We ran HSE06 on InBF4 in Pmn21 and found that its calculated direct band gap is 5.40 eV and its calculated energy gap including spin-orbit interaction is 5.32 eV.
We ran r2SCAN on SrCa2Ni in C2/m and found that its logarithmic derivative of the magnetic moment with respect to volume is 1.40 and its B is 20.2 GPa.
When hexagonal ScAgZn4 in P6/mmm, hexagonal is calculated with r2SCAN, the ε1 at 633 nm is -7.2 and the imaginary permittivity ε″ at 633 nm is 14.
We ran r2SCAN+rVV10 on monoclinic VTe3 in P21/m, monoclinic and found that its C46 is 2.9 GPa.
When Hf2RuAu in P4/mmm is calculated with r2SCAN, the optical absorption per unit volume of a small spherical particle in water between 400 and 700 nm is 18 μm²/μm³ and the optical absorption per unit volume of a small spherical particle in water between 700 and 1350 nm is 5.6 μm²/μm³.
We ran r2SCAN on tetragonal Sr2RuRhGe2 in P-4m2, tetragonal and found that its bulk modulus B is 46 GPa.
We ran r2SCAN on monoclinic Ca2MgIr2Sn3 in Cm, monoclinic and found that its plasma frequency is 3.76 eV, its root-mean-square Fermi velocity is 5.41 ×10⁵ m/s, its product of electrical resistivity ρ and carrier mean free path λ is 19.7 ×10⁻¹⁶ Ω m², its smallest intraband plasma frequency is 2.91 eV, its largest principal plasma frequency is 4.61 eV and its product of bulk resistivity and mean free path (ρ0λ) along the optimal axis is 13.5 ×10⁻¹⁶ Ω m².
When cubic La4O3N in Pm-3m, cubic is calculated with r2SCAN, the density of states at the Fermi level is 0.37 per eV per atom.